{"formula": "O_i defect in amorphous In-Ga-Zn oxide, cation ratio In:Ga:Zn = 10:1:1", "case": "where, in charge state 0, a peroxide bond joins an O with 2.17 and 2.21 Å bonds to In and an O with 2.16 and 2.24 Å bonds to In, E_F at the conduction band bottom, referenced to half the energy of O2", "xc": "HSE06", "remark": "a learned potential made the glass; not checked against measurements, and a related check on crystals missed; a single hole may be bound too weakly; one site in one model", "formation energy (charge -1) [eV]": 0.84}
{"formula": "gas-phase formation of Rh(SiCl3)Cl2 and HCl from RhCl3 and SiHCl3 by silylation", "xc": "PW6B95-D3(BJ)//ωB97X-D3(BJ)", "remark": "not checked against measurements; a ground state's spin is unsure", "reaction enthalpy at 298 K [kJ/mol]": -84.9}
{"formula": "3C-SiC", "sg": "F-43m", "case": "Ni on Si's site, 3C polytype, charge 0, spin 1, about Cs symmetry", "xc": "r2SCAN on HSE06 geometries", "net spin on all the C atoms [electrons]": 0.79, "net spin on all the Ni atoms [electrons]": 1.07, "net spin on all the Si atoms [electrons]": 0.14}
{"formula": "α-cristobalite SiO2(101) with 4.9 single silanols per nm²", "case": "band of the O-H stretch of OH bonded to Si (mixed with the O-H stretch of weakly hydrogen-bonded OH bonded to Si; the lower in wavenumber of 2 such; one mode per cell) at the reacting site before the step La-O-H* + HfCl4 → La-O-HfCl3* + HCl (earlier: LaCp3 binds at O-H and loses Cp as CpH, then H2O replaces the grafted group's Cp with OH, releasing CpH (twice)), 1.6 nm² cell", "xc": "rev-vdW-DF2", "remark": "not checked against measurements; other bonds also changed, which the equation doesn't show", "infrared intensity (per cell, field normal to the surface) [km/mol]": 2.8}